According to rev-vdW-DF2, the reaction cyclo[CH2CH2CH2CH2CH]* → cyclo[CH2CH2CH2CHCH]* + H* on Si-terminated NbSi2(10-12) has a d(C–H) at the transition state for the bond being cleaved of 1.73 Å, a ν‡ (magnitude of the imaginary frequency, fixed slab) of 812 cm-1, a Bader charge on the adsorbate in the transition state (net) of -1.08 e and a ZPVE correction to the forward barrier height of -0.17 eV.
At the rev-vdW-DF2 level, the loss of one H atom from adsorbed CH2N to the Co(0001) surface, leaving HCN* and H* shows a d(C–H) at the transition state for the bond being cleaved of 1.55 Å, a ν‡ (magnitude of the imaginary frequency, fixed slab) of 853 cm-1, a Bader charge on the adsorbate in the transition state (net) of -0.84 e and a ZPVE correction to the forward barrier height of -0.17 eV.
According to rev-vdW-DF2, the CH3CNC* + O* → CH2CNC* + OH* step on the (0001) surface of Ru has a d(C–H) at the transition state for the bond being cleaved of 1.45 Å, a d_TS(H-O), forming bond of 1.24 Å, a ν‡ (magnitude of the imaginary frequency, fixed slab) of 1401 cm-1, a Bader charge on the adsorbate in the transition state (net) of -1.55 e and a ZPVE correction to the forward barrier height of -0.14 eV.
According to rev-vdW-DF2, the reaction acac* → CH3C(O)CHC(CH2)O* + H* on Si-terminated MnP-type RhSi(011) (axes b < a < c) (acac: acetylacetonate) has a d(C–H) at the transition state for the bond being cleaved of 1.71 Å, a ν‡ (magnitude of the imaginary frequency, fixed slab) of 382 cm-1, a Bader charge on the adsorbate in the transition state (net) of -1.39 e and a ZPVE correction to the forward barrier height of -0.18 eV.
According to rev-vdW-DF2, the reaction CH3N(CH2)CH3* → CH3N(CH2)CH2* + H* on Al/Ir-terminated IrAl(110) has a d(C–H) at the transition state for the bond being cleaved of 1.43 Å, a ν‡ (magnitude of the imaginary frequency, fixed slab) of 795 cm-1, a Bader charge on the adsorbate in the transition state (net) of -0.41 e and a ZPVE correction to the forward barrier height of -0.14 eV.
According to rev-vdW-DF2, the CH2CHCCH* + O* → CHCHCCH* + OH* step on the (110) surface of Mo has a d(C–H) at the transition state for the bond being cleaved of 1.55 Å, a d_TS(H-O), forming bond of 1.21 Å, a ν‡ (magnitude of the imaginary frequency, fixed slab) of 1371 cm-1, a Bader charge on the adsorbate in the transition state (net) of -2.42 e and a ZPVE correction to the forward barrier height of -0.11 eV.
At the rev-vdW-DF2 level, the CHCHCCHO* + O* → CHCHCCO* + OH* step on the (111) surface of Ir shows a d(C–H) at the transition state for the bond being cleaved of 1.43 Å, a d_TS(H-O), forming bond of 1.26 Å, a ν‡ (magnitude of the imaginary frequency, fixed slab) of 1631 cm-1, a Bader charge on the adsorbate in the transition state (net) of -1.29 e and a ZPVE correction to the forward barrier height of -0.16 eV.
According to rev-vdW-DF2, CH3CH* dissociation to CH3C* + H* on the CoAl(110) surface exposing both Al and Co has a d(C–H) at the transition state for the bond being cleaved of 1.40 Å, a ν‡ (magnitude of the imaginary frequency, fixed slab) of 278 cm-1, a Bader charge on the adsorbate in the transition state (net) of -0.66 e and a ZPVE correction to the forward barrier height of -0.04 eV.